Calculated properties

When Hf₃NiRu₂ (P4/mmm, #123) is calculated with MACE-MPA-0 (machine-learned potential), the shear modulus (Hill average) is 60.69 GPa, the Young's modulus (Hill average) is 162.2 GPa, the elastic constant C11 is 279.1 GPa, the elastic constant C12 is 117.0 GPa, the elastic constant C13 is 122.0 GPa and the elastic constant C33 is 217.0 GPa.
When IrLu₅O₁₂Sc (P1, #1) is calculated with PBEsol, the shear modulus (Hill average) is 71.77 GPa, the Young's modulus (Hill average) is 187.4 GPa, the highest zone-centre vibration of the computed cell is 708.2 cm⁻¹, the largest spin moment on one atom is 1.260 μB, the energy of mixing from Sc6IrO12 and Lu6IrO12 in the R-3 structure is 2.239 meV/atom and the Poisson's ratio (Hill average) is 0.306.